First-principles data

Q: What does r2SCAN+rVV10 give for a NpCl₄(101) slab (I4₁/amd) (top layer Cl, then Cl and 2 Cl, from the bulk band edges)?
A: The conduction band minimum below the vacuum level is 6.50 eV.